Simulation summary

monoclinic HfO2 [P21/c], C on O's site next to Sn on Hf's site, charge +1, spin 1/2, on the O site with 3 Hf at a mean 2.08 Å, about C1 symmetry, nucleus: O with 2 Hf at 1.99 to 2.10 Å and 1 Sn at 2.06 Å, 2.8 Å from the atom with the most spin by HSE06 (remark: this charge is never the stable one) → p-orbital spin population in the atom's PAW sphere 0.013 electrons